Simulation summary

With r2SCAN, we obtain for Ar migration by the interstitial mechanism in Ti2AlC [P63/mmc] (on the way Ar takes a site of Al and pushes that atom out) (remark: not checked against measurements; one hop wasn't confirmed by a DFT saddle, so a barrier may be higher; a lower path may have been missed) a classical energy barrier to three-dimensional migration (no ZPE) of 6.04 eV and a ZPE-corrected migration barrier for 3D diffusion of 6.05 eV.

With PBEsol on rescaled r²SCAN geometries, we obtain for interstitial phosphorus diffusion in tetragonal niobium trialuminide [I4/mmm] (remark: not checked against measurements) a classical energy barrier to three-dimensional migration (no ZPE) of 0.84 eV and an energy barrier to diffusion in 3D with zero-point vibrational energy from r2SCAN of 0.82 eV.

With PBEsol on rescaled r²SCAN geometries, we obtain for interstitial nitrogen diffusion in hexagonal vanadium disilicide [P6₂22] (remark: not checked against measurements) a classical energy barrier to three-dimensional migration (no ZPE) of 0.93 eV and an energy barrier to diffusion in 3D with zero-point vibrational energy from r2SCAN of 0.89 eV.

With RPBE on rescaled r²SCAN geometries, we obtain for interstitial chlorine diffusion in cubic niobium metal [Im3̄m] (remark: not checked against measurements) a classical energy barrier to three-dimensional migration (no ZPE) of 0.96 eV and an energy barrier to diffusion in 3D with zero-point vibrational energy from r2SCAN of 0.94 eV.

With PBEsol on rescaled r²SCAN geometries, we obtain for interstitial oxygen diffusion in cubic tungsten mononitride [Pm3̄m] (in its equilibrium configuration O kicks out a host N atom and occupies its site) (remark: not checked against measurements; the lowest interstitial has a host atom off its site, which may take a high barrier to reach; in the undisturbed crystal it would dissolve less, bind to vacancies much more strongly and perhaps move faster; the barrier for three-dimensional diffusion is at rougher settings; one hop wasn't confirmed by a DFT saddle, so a barrier may be higher; a lower path may have been missed; reaching this path from the most stable site may cost more) a classical energy barrier to three-dimensional migration (no ZPE) of 5.53 eV and an energy barrier to diffusion in 3D with zero-point vibrational energy from r2SCAN of 5.53 eV.

Calculations on P migration by the interstitial mechanism in Al [Fm-3m] with r2SCAN (remark: not checked against measurements; the barrier differs much at the rougher settings that chose the path) yield a classical energy barrier to three-dimensional migration (no ZPE) of 0.22 eV and a ZPE-corrected migration barrier for 3D diffusion of 0.21 eV.

Calculations on interstitial chlorine diffusion in hexagonal vanadium mononitride [P6̄m2] (in its equilibrium configuration Cl kicks out a host N atom and occupies its site) with PBEsol on rescaled r²SCAN geometries (remark: not checked against measurements; the lowest interstitial has a host atom off its site, which may take a high barrier to reach; in the undisturbed crystal it would dissolve less, bind to vacancies much more strongly and perhaps move faster; the small cell strains the interstitial, raising its energy; the small cell strains the saddle, raising its energy; a lower path may have been missed) yield a classical energy barrier to three-dimensional migration (no ZPE) of 5.03 eV and an energy barrier to diffusion in 3D with zero-point vibrational energy from r2SCAN of 5.01 eV.

With r²SCAN+rVV10 on rescaled r²SCAN geometries, we obtain for Cl migration by the interstitial mechanism in TaSi2 [P6222] (remark: not checked against measurements) a classical energy barrier to three-dimensional migration (no ZPE) of 0.91 eV and an energy barrier to diffusion in 3D with zero-point vibrational energy from r2SCAN of 0.89 eV.